Calculated properties

a single nitrogen atom on the (0001) face of zirconium was studied in PBEsol (remark: not checked against measurements; one such structure, met by chance), where its adsorption energy from the free atom, once it has entered or rearranged the surface equals -9.206 eV.
Hf/Ag(100), single adatom at a close-packed step was studied in r2SCAN+rVV10 (remark: this method missed its lab check on metal adatoms; one such structure, met by chance), where its adsorption energy from the free atom, once it has entered or rearranged the surface equals -4.772 eV.